DFT results

| compound | space group | case | method | remark | result |
|---|---|---|---|---|---|
| Zr3Ta3Mo2Si4 | Amm2 | W substituting for Mo (next to 1 Mo, 4 Si, 6 Ta and 4 Zr), 1 in 4 | SCAN | doubtful: it includes the strain energy of another functional's geometry | energy of substitution 0.30 eV |
| rhombohedral Hg1 Se1 Te1 Zn1 | R3m, #160 | Ga(Zn), sublattice concentration 1/7 | HSE06 | - | computed energy gap between occupied and unoccupied states 0.084 eV; max. atomic spin moment ms 0.090 Bohr magnetons |